First-principles data

Calculations on C10H10ClNO3 (No. 4) with r2SCAN+rVV10 yield a shear modulus of 5.4 GPa, an elastic modulus of 14.5 GPa, a lateral contraction ratio ν of 0.34, a mass density of 1.62 g/cc, a bulk modulus (K) of 13.6 GPa and a universal anisotropy index (5G_V/GR + KV/KR − 6) of 1.9.
With DFT-r2SCAN, we obtain for calcium selenate (No. 88) a shear modulus of 43.2 GPa, an elastic modulus of 111 GPa, a lateral contraction ratio ν of 0.29, a mass density of 4.09 g/cc, a bulk modulus (K) of 87.1 GPa and a universal anisotropy index (5G_V/GR + KV/KR − 6) of 0.36. Experiment gives it a density of 3.93 g/cm³ (tetragonal).
Calculations on LaMgPd4Ga2 (R-3m) with DFT-r2SCAN yield a shear modulus of 29.8 GPa, an elastic modulus of 81.8 GPa, a lateral contraction ratio ν of 0.37, a mass density of 8.47 g/cc, a bulk modulus (K) of 106 GPa and a universal anisotropy index (5G_V/GR + KV/KR − 6) of 0.74.
With DFT-r2SCAN, we obtain for Zr4CuAl (P4/mcc) a shear modulus of 20.9 GPa, an elastic modulus of 58.8 GPa, a lateral contraction ratio ν of 0.41, a mass density of 6.29 g/cc, a bulk modulus (K) of 103 GPa and a universal anisotropy index (5G_V/GR + KV/KR − 6) of 0.74.
With DFT-r2SCAN, we obtain for Rh3Pd2B2 (No. 12) a shear modulus of 68.8 GPa, an elastic modulus of 187 GPa, a lateral contraction ratio ν of 0.36, a mass density of 10.7 g/cc, a bulk modulus (K) of 214 GPa and a universal anisotropy index (5G_V/GR + KV/KR − 6) of 0.20.
With r2SCAN+rVV10, we obtain for MnTaTe4 (No. 164) a shear modulus of 15.6 GPa, an elastic modulus of 40.0 GPa, a lateral contraction ratio ν of 0.28, a mass density of 7.56 g/cc, a bulk modulus (K) of 26.2 GPa and a universal anisotropy index (5G_V/GR + KV/KR − 6) of 3.8.
With r2SCAN+rVV10, we obtain for Rb3CuS2 (No. 167) a shear modulus of 7.0 GPa, an elastic modulus of 19.0 GPa, a lateral contraction ratio ν of 0.35, a mass density of 3.17 g/cc, a bulk modulus (K) of 21.2 GPa and a universal anisotropy index (5G_V/GR + KV/KR − 6) of 0.23.
With DFT-r2SCAN, we obtain for CaCuIn5 (No. 123) a shear modulus of 14.9 GPa, an elastic modulus of 40.8 GPa, a lateral contraction ratio ν of 0.37, a mass density of 6.81 g/cc, a bulk modulus (K) of 51.6 GPa and a universal anisotropy index (5G_V/GR + KV/KR − 6) of 1.9.
With DFT-r2SCAN, we obtain for NbO(AsO4) (No. 85) a shear modulus of 53.9 GPa, an elastic modulus of 124 GPa, a lateral contraction ratio ν of 0.15, a mass density of 4.67 g/cc, a bulk modulus (K) of 58.4 GPa and a universal anisotropy index (5G_V/GR + KV/KR − 6) of 0.54.
Calculations on GdIrIn (No. 189) with DFT-r2SCAN yield a shear modulus of 37.0 GPa, an elastic modulus of 100 GPa, a lateral contraction ratio ν of 0.36, a mass density of 11.9 g/cc, a bulk modulus (K) of 116 GPa and a universal anisotropy index (5G_V/GR + KV/KR − 6) of 0.28.
Calculations on Sc5MgAl4 (No. 123) with DFT-r2SCAN yield a shear modulus of 43.9 GPa, an elastic modulus of 110 GPa, a lateral contraction ratio ν of 0.25, a mass density of 2.98 g/cc, a bulk modulus (K) of 74.0 GPa and a universal anisotropy index (5G_V/GR + KV/KR − 6) of 5.2.
Calculations on NbRuZn4 (No. 216) with DFT-r2SCAN yield a shear modulus of 82.0 GPa, an elastic modulus of 212 GPa, a lateral contraction ratio ν of 0.29, a mass density of 9.15 g/cc, a bulk modulus (K) of 170 GPa and a universal anisotropy index (5G_V/GR + KV/KR − 6) of 0.09.
Calculations on SrCa2Ir (No. 63) with DFT-r2SCAN yield a shear modulus of 15.8 GPa, an elastic modulus of 39.8 GPa, a lateral contraction ratio ν of 0.26, a mass density of 4.80 g/cc, a bulk modulus (K) of 22.7 GPa and a universal anisotropy index (5G_V/GR + KV/KR − 6) of 2.4.
With r2SCAN+rVV10, we obtain for C6H7N5O4S (No. 2) a shear modulus of 7.5 GPa, an elastic modulus of 20.3 GPa, a lateral contraction ratio ν of 0.35, a mass density of 1.81 g/cc, a bulk modulus (K) of 16.1 GPa and a universal anisotropy index (5G_V/GR + KV/KR − 6) of 21.
With r2SCAN+rVV10, we obtain for HgCd3Se4 (Pmn21) a shear modulus of 13.5 GPa, an elastic modulus of 37.4 GPa, a lateral contraction ratio ν of 0.38, a mass density of 6.20 g/cc, a bulk modulus (K) of 53.6 GPa and a universal anisotropy index (5G_V/GR + KV/KR − 6) of 0.27.
Calculations on olivine-type Mg2SiS4 with DFT-r2SCAN yield a shear modulus of 33.5 GPa, an elastic modulus of 84.7 GPa, a lateral contraction ratio ν of 0.26, a mass density of 2.43 g/cc, a bulk modulus (K) of 59.1 GPa and a universal anisotropy index (5G_V/GR + KV/KR − 6) of 0.27.
With DFT-r2SCAN, we obtain for ScCu5Sn2 (No. 123) a shear modulus of 35.2 GPa, an elastic modulus of 95.6 GPa, a lateral contraction ratio ν of 0.36, a mass density of 8.13 g/cc, a bulk modulus (K) of 113 GPa and a universal anisotropy index (5G_V/GR + KV/KR − 6) of 2.3.
Calculations on YBiI6 (No. 5) with r2SCAN+rVV10 yield a shear modulus of 6.8 GPa, an elastic modulus of 17.0 GPa, a lateral contraction ratio ν of 0.25, a mass density of 5.12 g/cc, a bulk modulus (K) of 11.4 GPa and a universal anisotropy index (5G_V/GR + KV/KR − 6) of 0.38.
With r2SCAN+U, we obtain for RbVOF3 (Pbam) a shear modulus of 20.7 GPa, an elastic modulus of 52.3 GPa, a lateral contraction ratio ν of 0.26, a mass density of 3.59 g/cc, a bulk modulus (K) of 32.9 GPa and a universal anisotropy index (5G_V/GR + KV/KR − 6) of 1.2.
Calculations on C7H14N4O5S (No. 1) with r2SCAN+rVV10 yield a shear modulus of 11.0 GPa, an elastic modulus of 28.7 GPa, a lateral contraction ratio ν of 0.31, a mass density of 1.72 g/cc, a bulk modulus (K) of 23.1 GPa and a universal anisotropy index (5G_V/GR + KV/KR − 6) of 3.6.
With DFT-r2SCAN, we obtain for CaIn6Sn2 (No. 164) a shear modulus of 8.1 GPa, an elastic modulus of 22.8 GPa, a lateral contraction ratio ν of 0.41, a mass density of 6.67 g/cc, a bulk modulus (K) of 42.8 GPa and a universal anisotropy index (5G_V/GR + KV/KR − 6) of 3.3.
Calculations on Sr3Ca2Cu (No. 71) with DFT-r2SCAN yield a shear modulus of 9.0 GPa, an elastic modulus of 22.9 GPa, a lateral contraction ratio ν of 0.27, a mass density of 2.54 g/cc, a bulk modulus (K) of 16.3 GPa and a universal anisotropy index (5G_V/GR + KV/KR − 6) of 0.86.
With DFT-r2SCAN, we obtain for Ti6CN (No. 163) a shear modulus of 50.1 GPa, an elastic modulus of 136 GPa, a lateral contraction ratio ν of 0.36, a mass density of 4.61 g/cc, a bulk modulus (K) of 159 GPa and a universal anisotropy index (5G_V/GR + KV/KR − 6) of 3.2.
Calculations on Co3RhTe8 (C2/m) with r2SCAN+rVV10 yield a shear modulus of 24.8 GPa, an elastic modulus of 64.5 GPa, a lateral contraction ratio ν of 0.30, a mass density of 7.86 g/cc, a bulk modulus (K) of 48.4 GPa and a universal anisotropy index (5G_V/GR + KV/KR − 6) of 1.7.
Calculations on Ba3Zn4Sn2 (No. 12) with DFT-r2SCAN yield a shear modulus of 20.9 GPa, an elastic modulus of 52.6 GPa, a lateral contraction ratio ν of 0.26, a mass density of 5.47 g/cc, a bulk modulus (K) of 35.8 GPa and a universal anisotropy index (5G_V/GR + KV/KR − 6) of 0.68.
Calculations on Ba3AlN3 (No. 14) with DFT-r2SCAN yield a shear modulus of 24.9 GPa, an elastic modulus of 66.1 GPa, a lateral contraction ratio ν of 0.33, a mass density of 5.80 g/cc, a bulk modulus (K) of 61.9 GPa and a universal anisotropy index (5G_V/GR + KV/KR − 6) of 0.96.
With DFT-r2SCAN, we obtain for MgZrZn4 (P6/mmm) a shear modulus of 52.0 GPa, an elastic modulus of 128 GPa, a lateral contraction ratio ν of 0.23, a mass density of 6.22 g/cc, a bulk modulus (K) of 78.1 GPa and a universal anisotropy index (5G_V/GR + KV/KR − 6) of 0.87.
Calculations on Na3MnAs2 (No. 72) with DFT-r2SCAN yield a shear modulus of 10.8 GPa, an elastic modulus of 27.8 GPa, a lateral contraction ratio ν of 0.29, a mass density of 3.17 g/cc, a bulk modulus (K) of 17.6 GPa and a universal anisotropy index (5G_V/GR + KV/KR − 6) of 3.2.
With DFT-r2SCAN, we obtain for Ag2CuGaS4 (No. 82) a shear modulus of 13.3 GPa, an elastic modulus of 37.5 GPa, a lateral contraction ratio ν of 0.41, a mass density of 4.81 g/cc, a bulk modulus (K) of 72.1 GPa and a universal anisotropy index (5G_V/GR + KV/KR − 6) of 2.2.
Calculations on LaPd4Te2 (No. 136) with DFT-r2SCAN yield a shear modulus of 30.9 GPa, an elastic modulus of 84.9 GPa, a lateral contraction ratio ν of 0.38, a mass density of 9.59 g/cc, a bulk modulus (K) of 113 GPa and a universal anisotropy index (5G_V/GR + KV/KR − 6) of 0.33.
Calculations on Ba2ZnSn2 (No. 12) with DFT-r2SCAN yield a shear modulus of 23.1 GPa, an elastic modulus of 56.6 GPa, a lateral contraction ratio ν of 0.22, a mass density of 5.76 g/cc, a bulk modulus (K) of 34.2 GPa and a universal anisotropy index (5G_V/GR + KV/KR − 6) of 0.26.
Calculations on Ag4TeO5 (No. 15) with DFT-r2SCAN yield a shear modulus of 12.7 GPa, an elastic modulus of 35.8 GPa, a lateral contraction ratio ν of 0.41, a mass density of 7.75 g/cc, a bulk modulus (K) of 64.9 GPa and a universal anisotropy index (5G_V/GR + KV/KR − 6) of 1.1.